First-principles data

According to PBEsol+SOC, TiRhGa intermetallic (#194) has a formation energy of -0.76 eV/atom. At the HSE06 hybrid DFT level, LiCu2BiS4 (I-42m) (remark: doubtful) shows a theoretical Eg of 0.25 eV. At the r2SCAN meta-GGA level, ZrNi6P4 (P-6m2) shows a mean density of states in a window of roughly ±0.4 eV centred on EF of 0.549 states/eV per atom. According to r2SCAN+rVV10, Ge5Sn (#156) has a theoretical Eg of 0.00 eV.